Calculated properties

| formula | space group | system | method | remark | result |
|---|---|---|---|---|---|
| wurtzite GaN | P63mc, hexagonal | Pb substitutional on Ga (Pb_Ga), charge 0, spin 1/2, about C3v symmetry, nucleus: Pb with 4 N at 2.23 to 2.25 Å, part of the defect, 2.25 Å from the atom with the most spin | HSE06 | the isotropic part lacks core polarization | ²⁰⁷Pb isotropic hyperfine constant A_iso 25158 MHz; anisotropic ²⁰⁷Pb hyperfine constant b (A∥ = a + 2b) -3.29 MHz |
| amorphous Ga2O3 | - | reaction Ga-O + H2 → Ga-H + H-O of one molecule with one Ga-O bond, at one 1.79 Å bond picked for a low transition state, with the attacked Ga bonded to 4 O, and the leaving O to 2 Ga at an angle of 103° to the bond | r²SCAN on r²SCAN+rVV10 geometries | barely checked against measurements; a learned potential made the glass; other bonds change too; probably about 0.2 eV too low, to judge by coupled cluster on molecules; the search is unsure in glasses with a metal; reducing the cations instead may be far more favourable | reaction barrier measured from the molecule's most stable state beside the bond 0.28 eV |
| thermal three-pulse ALD of Ru on Ru(10-11): Ru(EtCp)(DMPD) first, O3 second, H2 third | - | doses: 10 Pa for 2 s then 100 Pa for 10 s then 100 Pa for 10 s, with 5 s purges, dmpd: 2,4-dimethylpentadienyl | a mean-field microkinetic model on optB88-vdW//rev-vdW-DF2 (worse than guessing on published processes) | this model missed its lab check; the model has no sink for the precursor's carbon, so any that stays limits growth; saturation is unsure, as dense layers rebuild the surface | lower limit of the ALD temperature window (scanned from 50 to 400 °C) 200 °C |
| bilayer of PtSSe (S-Pt-Se from the bottom) in AbC AcB stacking | - | stacking listed bottom to top, anions in uppercase | optB86b-vdW | not checked against measurements | potential step (top vacuum minus bottom vacuum) 1265.5 mV; interlayer shear mode of rigid layers 18.0 cm-1; rigid-layer breathing mode frequency 28.2 cm-1 |
| wurtzite AlN | P63mc | Ge on Al's site next to interstitial H, charge +1, spin 1/2, about Cs symmetry, nucleus: Al with 4 N at 1.87 to 1.92 Å, 4.04 Å from the atom with the most spin, mean of 2 alike | PBEsol on HSE06 geometries | this charge is never the stable one; the isotropic part lacks core polarization | isotropic hyperfine parameter a for ²⁷Al 19.4 MHz; ²⁷Al anisotropic hyperfine constant b (A∥ = a + 2b) 1.99 MHz |
| CoAl | Pm-3m | antisite disorder, long-range order parameter 0.00, where 1 is ordered and 0 random, begun with parallel moments | LDA on PBEsol geometries | the lattice partly rebuilt itself on relaxing; a cell changed shape, which a film might not allow | Fermi-level DOS per atom 0.89 states/(eV atom); ΔE per atom with respect to the ideal crystal 0.385 eV atom⁻¹ |
| low-density amorphous InGaZnO4 (5.53 g/cm³) | - | O atom (bonded to 2 In, 1 Ga and 1 Zn; 2.45 Å from the defect) at an O vacancy with one H 2.2 Å away (charge -1; as H on metal; the missing O was bonded to 2 In and 1 Ga; the metals nearest to the vacant site are In at 1.4 Å, In at 1.9 Å, Ga at 2.9 Å, Zn at 3.0 Å and Ga at 3.1 Å) | LAK on r²SCAN geometries | such values missed their lab check; a learned potential made the glass; it may ionize in a larger cell; metals trap two of the electrons, and in HSE06 such forms are almost never as stable as charge +1 | ¹⁷O quadrupole coupling C_Q (eQV_zz/h) 2.83 MHz |
| HfN | Fm-3m, cubic | added Ga atom, on a N site, having kicked out the N atom | r2SCAN | - | q_Bader(Ga) -1.02 e; Ga site moment, m(Ga) 0 Bohr magnetons; relaxation volume 24.2 Å3; shortest Ga-N interatomic distance 1.84 angstrom |
| argutite (GeO2) | - | Au substitutional on Ge (Au_Ge), total magnetic moment 1 μB for q = 0 and 2 μB for q = -1 | HSE06 | from an extrapolated curve; such barriers missed their lab check, and real ones can be far lower | classical hole capture barrier at charge -1 from the configuration coordinate diagram 0.56 eV |
| bare Si(111), with adatoms and rest atoms (2×2) | - | Si atom (bonded to 3 C and N) of intact adsorbed SiMe3(NMe2), surface coverage 0.65 nm⁻² | HSE06 ΔSCF on r²SCAN+rVV10 geometries | not checked against measurements; the real surface's full reconstruction is left out | Si 2p3/2 core-level shift relative to Si bonded to N and 3 C in gas-phase SiMe3(NMe2) 0.97 eV |
| Ce-substituted Pca2₁ Hf0.5Zr0.5O2, 12.5% of cation sites | - | epitaxial constraint: polar phase (111), biaxial strain -2%, orientation of lowest energy for this phase, 1 SQS, Hf14Zr14Ce4O64 | r2SCAN | not checked against measurements | energy relative to the polar orthorhombic Pca2_1 film -0.4 meV per formula unit |
| manganese at a Σ3 (112)[1-10] symmetrical tilt grain boundary in face-centered cubic rhodium | - | GB solute coverage = 1.41 atoms nm⁻² | r2SCAN | this method missed its lab check; the solute's site lies off the boundary plane | most negative segregation energy among the sites, from the most stable site in bulk Rh (negative = attractive) -0.04 eV |
| substitutional Zr on the S site in freestanding 2H-MoS2 monolayer | - | - | rev-vdW-DF2 | - | charge state with the lowest formation energy at midgap E_F 0.00 e |
| GaN (wurtzite), Sr content 8.33% and Hf content 8.33% of cation sites | - | relaxed lattice parameters and positions (zero stress), one Ga40Sr4Hf4N48 SQS, no configurational averaging | r²SCAN+rVV10 | - | crystal volume per cation-sublattice site 24.44 Å3; lattice constant ratio (c/a) 1.604; internal parameter u averaged over the cell 0.3811 |
| reaction TiBr4* → TiBr3* + Br* on Al-terminated γ-TiAl(110) precovered with 6.6 C2H5 per nm² | - | slab cell with a surface area of 1.37 nm² | RPBE//rev-vdW-DF2 | the barrier may be too high, as the path starts above the reactants' lowest state; the surface itself rearranges; may include the slab's own magnetism; the layer rearranges into a higher form than its reference, and a lower one may exist; may include a further rebuilding of the surface | TS energy vs. gas-phase reactant 3.21 eV |
| W(110) with half a monolayer of O adsorbed at three-fold hollows in a (2×1) pattern | - | surface W atom (bonded to 2 O and 10 W, and to Cl of the adsorbate; 1.1 Å below the adsorbate-free surface's top heavy atom) beside reacted MoO2Cl2 (split into ClMoO2 (on W) and Cl (on W)), surface coverage 0.88 nm⁻² | RPBE ΔSCF on r²SCAN+rVV10 geometries | its lab check passed, but had no case like this; other products may be lower | BE(W 4f7/2) relative to the Fermi edge with single-line experimental calibration 31.90 eV; W 4f7/2 core-level shift with respect to the substrate line 0.51 eV |
| monoclinic ZrO2(-111) hydroxylated to 4.5 bridged OH groups/nm² | - | surface Zr atom (bonded to 7 O, and to O of the adsorbate; 1.2 Å below the adsorbate-free surface's top heavy atom) beside intact adsorbed RuCpEt(CO)2, surface coverage 0.75 nm⁻² | r²SCAN on r²SCAN+rVV10 geometries | - | Zr Bader charge (ground state) 2.70 e; Bader charge of Zr with the core hole (hole charge included) 2.73 e |
| zinc-blende GaP | F-43m | O on P's site next to Te on P's site, charge +1, spin 1/2, about C1 symmetry, nucleus: O with 3 Ga at 1.95 to 2.02 Å, part of the defect, 2.93 Å from the atom with the most spin | r²SCAN on HSE06 geometries | this charge is never the stable one; in a test radical the isotropic part was over 25% off the all-electron value | ¹⁷O isotropic hyperfine coupling constant -178 MHz; ¹⁷O dipolar hyperfine coupling T (A∥ = a_iso + 2T) -6.93 MHz |
| rock-salt PbSe | - | Mo at an interstitial site (Mo_i) | DD-RSH-CAM | this charge state isn't settled | shortest Mo–Se separation, defect charge +4 2.47 angstrom; shortest Mo–Se separation, defect charge +3 2.55 angstrom; shortest Mo–Se separation, defect charge +2 2.60 angstrom |
| the gas-phase protolysis InH2F + H2 → InH3 + HF | - | - | PBE0-D3(BJ)//ωB97X-D3(BJ) | - | 298 K reaction enthalpy 60.2 kJ mol⁻¹ |
| deposition of iridium on Ir(211) by thermal ALD cycles of cyclopentadienyl(1,5-cyclooctadiene)iridium/O2/H2 | - | doses: 10 Pa for 2 s then 100 Pa for 10 s then 100 Pa for 10 s, with 5 s purges, cod: 1,5-cyclooctadiene | a mean-field microkinetic model on rev-vdW-DF2 (worse than guessing on published processes) | this model missed its lab check; every site acts as a step edge in the model; the precursor already loosens a ligand as it lands; the model has no sink for the precursor's carbon, so any that stays limits growth; etching; that may be false, as this functional puts deposition too far uphill; the outcome rests on a by-product's vapour pressure, which is very unsure; etching may be this functional's error | net Ir loading per cycle at T = 400 °C -5.3 atoms/nm² |
| Ta(NtBu)(NEt2)3 adsorbed on Si0.5Ge0.5(100), with OH on each dimer's Si and H on its Ge, on alternate sides of the row | - | molecular adsorption, coverage 0.41 nm⁻² | RPBE-D3//r²SCAN+rVV10 | not checked against measurements; one random arrangement of the alloy | ΔE_ads (negative means binding) -1.09 eV |
| gaseous WMe5 | - | name: pentamethyltungsten | binary-encounter-Bethe (BEB) theory on G0W0 levels//ωB97X-D3(BJ) | not checked against measurements | total electron-impact ionization cross section Q_ion(50 eV) 23.3 Å²; total electron-impact ionization cross section Q_ion(70 eV) 24.1 Å²; total electron-impact ionization cross section Q_ion(100 eV) 23.0 Å²; total electron-impact ionization cross section Q_ion(200 eV) 17.8 Å²; total electron-impact ionization cross section Q_ion(500 eV) 10.2 Å²; total electron-impact ionization cross section Q_ion(1000 eV) 6.14 Å² |
| bare GaAs(110) | - | S atom (bonded to 2 H, and to Ga of the surface) of intact adsorbed H2S, coverage 0.74 per nm² | r²SCAN ΔSCF on r²SCAN+rVV10 geometries | its lab check passed, but had no case like this | binding energy E_b of the sulfur 2p3/2 level with respect to the vacuum level of the surface without adsorbates (calibrated to one measured line) 168.53 eV |